Crystal, Case, Functional, Remark, Result
reaction Mo((CH3)3CN)2(N(CH3)2)2* → Mo(CH3C(CH2)(CH3)N)((CH3)3CN)(N(CH3)2)2* + H* on Mo/Si-terminated tetragonal MoSi2(110), -, harmonic transition-state theory on r2SCAN+rVV10//rev-vdW-DF2, the same calculation in rev-vdW-DF2 missed its lab check on barriers, "log10 of the rate constant of the forward reaction in s⁻¹ at 200 °C 3.7; log10 of the rate constant of the forward reaction in s⁻¹ at 300 °C 5.2; log10 of the rate constant of the forward reaction in s⁻¹ at 400 °C 6.3; log10(k_rev/s⁻¹) at 300 °C, per site at unit coverages 3.4; log10 of the reaction probability per gas-surface collision at 300 °C 0.0"
gas-phase dissociative ionization e⁻ + S(NMe2)2 → S(NMe2)⁺ + NMe2 + 2 e⁻, -, CCSD(T)//ωB97X-D3(BJ), not checked against measurements, thermochemical onset at 0 K 9.74 eV
reaction Al(CH3)3* → Al(CH3)2* + CH3* on the Al/Co termination of CoAl(110) precovered by CH2CHCH2 at 3.3 per nm², supercell area of 0.91 nm², optB88-vdW//rev-vdW-DF2, this method puts whole depositions too far uphill, Δ_rE for separately adsorbed species -0.92 eV
bare ZrN(100), "ordered monolayer of the amine C6H7N (R-NH2 → RNH2*, R = phenyl), 3.18 molecules per nm², 1 per cell", BEEF-vdW on rev-vdW-DF2 geometries, this kind of calculation missed its lab check; such changes were mostly too negative, change in work function after coating (Δφ) -0.46 eV